monoclinic ordered Hf0.6Ti0.4S0.8Se1.2 (space group Cm), isolated sheet, 1-layer-thick film
functional: vdW-DF
VBM depth below vacuum: 5.6 eV

orthorhombic Ag1 C4 N3 (space group Ima2), isolated sheet, 1-layer-thick film
functional: r2SCAN+D4
VBM depth below vacuum: 6.0 eV

monoclinic ordered AlP0.8Sb0.2(010) surface (space group Cm), thickness t = 4.0 Å
functional: r²SCAN
VBM depth below vacuum: 6.0 eV

trigonal cadmium zinc selenide (CdZn2Se3) (space group P31m), (10-10) facet, thickness t = 12.2 Å
functional: HSE06
VBM depth below vacuum: 6.3 eV

InGa2P3 (space group C2/m), (100) surface, 6.0 Å film
functional: HSE06
VBM depth below vacuum: 5.0 eV

orthorhombic tantalum tungsten oxide (TaWO4) (space group Pmn2_1), (100) facet, thickness t = 5.5 Å
functional: HSE06
VBM depth below vacuum: 4.5 eV

MnRhCl6 (space group C2), sheet, 2 layers
functional: LDA
VBM depth below vacuum: 6.3 eV

orthorhombic lithium bismuth antimonide (Li9BiSb2) (space group Immm), (001) facet, thickness t = 13.9 Å
functional: HSE06
VBM depth below vacuum: 4.0 eV

monoclinic ordered In0.5Ga0.5As0.75Sb0.25(010) surface (space group Cm), thickness t = 4.2 Å
functional: HSEsol
VBM depth below vacuum: 5.6 eV

Rb2PoBr6 (space group Fm-3m), (111) surface, 6.2 Å film
functional: HSE06
VBM depth below vacuum: 7.0 eV

monoclinic ordered MoS1.5Te0.5 (space group P2/m), isolated sheet, 1-layer-thick film
functional: N12-SX
remark: doubtful
VBM depth below vacuum: 6.4 eV

wolframite NiWO4(110) surface, thickness t = 3.5 Å
functional: r²SCAN
remark: not the ground state; doubtful: this method may have relaxed the cell to another structure than the given one
VBM depth below vacuum: 6.8 eV